Simulation summary

Pd9Ag2Au (P4/mmm); r2SCAN; resistivity times mean free path along worst axis 8.01 ×10⁻¹⁶ Ω m²; spin polarisation of current 6 %
BaV2As2 (I4/mmm); r2SCAN; resistivity times mean free path along worst axis 63.6 ×10⁻¹⁶ Ω m²
CaGeBi (Cmcm); r2SCAN+rVV10; resistivity times mean free path along worst axis 31.5 ×10⁻¹⁶ Ω m²
Ir5PdAl6 (Cmmm); r2SCAN; resistivity times mean free path along worst axis 28.1 ×10⁻¹⁶ Ω m²
Ca2Au4ZnSi3 (P-4m2); r2SCAN; resistivity times mean free path along worst axis 17.0 ×10⁻¹⁶ Ω m²
SrPd4As2 (Cmmm); r2SCAN; resistivity times mean free path along worst axis 19.5 ×10⁻¹⁶ Ω m²
Sr4RhAu (P4/mmm); r2SCAN; resistivity times mean free path along worst axis 84.3 ×10⁻¹⁶ Ω m²
Ca2ScPt7Ge3 (I-4m2); r2SCAN; resistivity times mean free path along worst axis 124 ×10⁻¹⁶ Ω m²
La5GeTe4 (I4/m); r2SCAN+rVV10; resistivity times mean free path along worst axis 22.2 ×10⁻¹⁶ Ω m²
Sc2TaCo9 (R-3m); r2SCAN; resistivity times mean free path along worst axis 13.7 ×10⁻¹⁶ Ω m²; spin polarisation of current 44 %
MgNbPd4 (C2/m); r2SCAN; resistivity times mean free path along worst axis 20.4 ×10⁻¹⁶ Ω m²
MnTiN2 (I41/amd); r2SCAN; resistivity times mean free path along worst axis 28.2 ×10⁻¹⁶ Ω m²; spin polarisation of current -36 %
RhSe4 (P21/c); r2SCAN+rVV10; resistivity times mean free path along worst axis 126 ×10⁻¹⁶ Ω m²
Cu2ZrSi (Cmcm); r2SCAN; resistivity times mean free path along worst axis 24.0 ×10⁻¹⁶ Ω m²
YPt2In (P63/mmc); r2SCAN; resistivity times mean free path along worst axis 16.8 ×10⁻¹⁶ Ω m²
Sc3CrAl3Si2 (P-62m); r2SCAN; resistivity times mean free path along worst axis 86.5 ×10⁻¹⁶ Ω m²